Calculated properties

The point defect N_O in baddeleyite-type hafnium oxide (on O bonded to 4 Hf at 2.20 Å on average, magnetization 1 μB per cell at charge 0 and 0 μB per cell at charge -1, not the lowest-energy form at charge 0) was studied in r2SCAN (remark: one charge is never the lowest (negative U); such values missed their lab check), where its 1D effective phonon energy ħΩ, charge 0, 0/-1 CCD equals 26 meV, its Franck–Condon relaxation energy in charge state -1 after a vertical transition from charge state 0 equals 1.16 eV, its Huang–Rhys factor for lattice relaxation after the charge-state change 0 → -1, evaluated in charge state -1 equals 31, its 1D effective phonon energy ħΩ, charge -1, 0/-1 CCD equals 32 meV and its PL band width W(0 K) for electron capture by the 0 state equals 0.53 eV.